Computed values

DFT (r2SCAN) gives Bi substituting for Se in Mg4SeTe3 [R3m] (1 in 4) a lattice parameter along the a axis of 4.528 angstrom, a c lattice constant of 43.81 angstrom, a mean dopant-site bond length (CN = 4) of 2.873 angstrom and a change in average atomic volume of 2.153 %.
mBEEF predicts that a (11-20)-oriented Ga3AlP3Sb surface [R3m] (7.9-Å-thick slab) has a calculated lowest direct band-gap energy E_dir of 1.643 eV.
PBEsol+DMFT gives a (1 1 0)-oriented MoMnFeGa surface [F-43m] (8.2-Å-thick slab) a calculated bandgap of 0.00 eV.
mBEEF gives LaNbPO [P4/nmm] a density of electronic states g(E) within roughly 0.4 eV on either side of the Fermi level of 0.383 states/eV per atom.
SevenNet-l3i5 (machine-learned potential) predicts that Ge_Al (13-fold site) in Rh2CuAl8 [C2/m] (1/24 substitution) has a substitution energy of 0.60 eV.
DFT-PBEsol predicts that Si_B in BaBF5 [Pmn2_1] (1/4 substitution) has a net spin magnetisation per cell of 1 μB and a highest spin magnetic moment among all atomic sites of 0.162 μB.
r2SCAN+rVV10 gives a (10-10)-oriented Zr3FeAl3Si2 surface [P-62m] (11.4-Å-thick slab) a density of electronic states g(E) within roughly 0.2 eV on either side of the Fermi level of 0.374 states/eV per atom.
r2SCAN+rVV10 gives Al_In (site 2 of 5) in In5GaSe6 [P3m1] (1/20 substitution) a substitution energy of -0.38 eV.
DFT-PBEsol gives Pd_Ge in cadmium germanium phosphide chalcopyrite (doped with 6.25% palladium) (remark: doubtful: the moment doesn't fit the electron count, so bands are partly filled on this k-mesh) a calculated largest gap near EF of 0.330 eV and a calculated energy gap between occupied and unoccupied states of 0.000 eV. In the lab, undoped CdGeP2 (chalcopyrite, I-42d) shows a band gap of 1.8 eV (298 K).
DFT (r2SCAN) gives a (1 0 0)-oriented NiBiO4 surface [I4_1md] (10.0-Å-thick slab) a mean nearest-neighbor separation of 1.918 angstrom, a film thickness (nucleus to nucleus) of 9.227 angstrom and a smallest interatomic separation of 1.834 angstrom.
PET-OMat-S (machine-learned potential) gives a (1 0 0)-oriented MgScHf surface [P4/nmm] (6.3-Å-thick slab) a surface energy per unit area of 1.25 J/m^2.
r2SCAN+SOC predicts that La_i⁰ in La2Pt3AuAl4 [P-4m2] (pure-element reservoirs, 40-atom supercell) (remark: doubtful: it includes the strain energy of another functional's geometry) has a ΔEf of 1.90 eV.
optB88-vdW predicts that Cd_Al in LiHfPtAl [F-43m] (1/8 substitution) (remark: doubtful: it includes the strain energy of another functional's geometry) has a substitution energy of 1.56 eV.
HSEsol predicts that Ca5Zn4Ge [P4/mmm] has a calculated bandgap of 0.00 eV.
rev-vdW-DF2 gives v_Se⁰ (site 3 of 5) in TaSn2SSe5 [Cm] (supercell size: 27 atoms) a density of electronic states g(E) within roughly 0.4 eV on either side of the Fermi level of 0.315 states/eV per atom.
hybrid DFT (HSE06) gives a (1 0 1)-oriented Hf4FePt surface [P4/mcc] (8.3-Å-thick slab) a density of electronic states g(E) within roughly 0.2 eV on either side of the Fermi level of 0.721 states/eV per atom.